Simulation summary

NiTl₂GeO₅ [P1̄]; r²SCAN+U; atomic volume 14.3 Å³/atom
In₄Ba₆NOClF₂₄ [Pm]; r²SCAN; atomic volume 15.1 Å³/atom
Mn₆VNb [P4/mmm], (201) facet; r²SCAN; surface energy γ 1.97 J m-2
LiTi2Fe2Rh4Ga3 [P-3m1]; GGA-PBEsol; shear elastic modulus 98 GPa; modulus of elasticity 252 GPa
Al₄Co₈Fe₃Zr [Pm3̄m]; r²SCAN; largest local moment 2.98 μB; magnetization 0.98 T; spin polarization ratio at the Fermi energy (absolute value) 100 %; FM stabilisation energy against the most favourable competing order 133 meV per magnetic atom
VCsSe₂ [I4̄2d]; r²SCAN+rVV10; crystallographic density D_x 4.36 g/cc; ΔE vs. competing phases 124 meV/atom; cohesive energy E_c 3.89 eV atom⁻¹
VBaSe₄ [P31c], nonmagnetic calculation; r²SCAN; atomic volume 26.0 Å³/atom
HgAuSrNaAs₂ [Pmma]; GGA-PBEsol; crystallographic density D_x 7.46 g/cc; ΔE vs. competing phases 45 meV/atom; N(E_F) 0.05 per eV per atom
KNa2Tl5Co4W4O20 [P1]; r²SCAN+U; atomic volume 16.6 Å³/atom
TiCd₂F₆ [R3̄]; r²SCAN+U; atomic volume 19.3 Å³/atom
PtTi₃P₂ [Cmcm]; r²SCAN+rVV10; crystallographic density D_x 7.13 g/cc; ΔE vs. competing phases 89 meV/atom; cohesive energy E_c 5.81 eV atom⁻¹; N(E_F) 0.70 per eV per atom
AlCo₃Ce₂ [R3̄m]; r²SCAN; bulk modulus 106 GPa
Ni₃Cr₃V [P2₁/m]; r²SCAN; largest local moment 2.51 μB; magnetization 0.00 T; spin polarization ratio at the Fermi energy (absolute value) 0.00 %
vanadium(III) oxide [Fddd], element: Li; r²SCAN; average binding energy E_b of Li inserted into the lattice voids 2.17 eV; average Li intercalation voltage 2.17 V; volumetric swelling on lithium uptake 2.7 %; lithium atoms accommodated per host formula unit 0.5; decomposition energy after filling with lithium (negative if stable) 18 meV/atom
Na4CuHgO3 [P4/mmm], double counting: following, bands: pbesol, kelvin: 600; PBEsol+DMFT at 600 K, paramagnetic; DMFT spectral gap in the paramagnetic state 0.0 eV; correlation-induced mass enhancement calculated with DMFT 1.01; DMFT electronic specific heat coefficient per formula unit 6.4 mJ/(mol K²); maximum persistent local magnetic moment along one axis in the paramagnetic state (DMFT) 0.03 μB; highest DMFT-calculated instantaneous local moment along the quantization axis 0.54 μB
MoZn₂YO₆ [C2/m]; r²SCAN; atomic volume 12.7 Å³/atom